Simulation summary

With HSE, we obtain for SnCl3 (R3, no. 146) a theoretical VBM–CBM gap of 3.12 eV.
With r²SCAN, we obtain for cesium tellurite (P-3m1, no. 164) a ΔE_f of -1.61 eV per atom.